anisotropic Eliashberg theory in r2SCAN gives Zr6PbTe (space group #200) a r2SCAN superconducting critical temperature from the anisotropic Eliashberg equations of 14.0 K.
anisotropic Eliashberg theory in r2SCAN predicts that Mg3B4O (space group #156) has a r2SCAN superconducting critical temperature from the anisotropic Eliashberg equations of 46.7 K.
anisotropic Eliashberg theory in r2SCAN predicts that CsNb6S8 (space group #174) has a r2SCAN superconducting critical temperature from the anisotropic Eliashberg equations of 1.1 K.
anisotropic Eliashberg theory in r2SCAN predicts that La4As3 (space group I-43d) has a r2SCAN superconducting critical temperature from the anisotropic Eliashberg equations of 5.5 K. Measurements on La4As3 (I-43d) find a superconducting temperature of 0.65 K (anti-Th3P4 type).
anisotropic Eliashberg theory in r2SCAN gives TlCu2Se2 (space group #139) a r2SCAN superconducting critical temperature from the anisotropic Eliashberg equations of 0.0 K.
anisotropic Eliashberg theory in r2SCAN gives NbOsSn (space group #216) a r2SCAN superconducting critical temperature from the anisotropic Eliashberg equations of 12.0 K.
anisotropic Eliashberg theory in r2SCAN gives LaNiGa2 (space group #12) a r2SCAN superconducting critical temperature from the anisotropic Eliashberg equations of 5.3 K.
anisotropic Eliashberg theory in r2SCAN gives Sc4TiTaMo4C10 (space group #160) a r2SCAN superconducting critical temperature from the anisotropic Eliashberg equations of 37.9 K.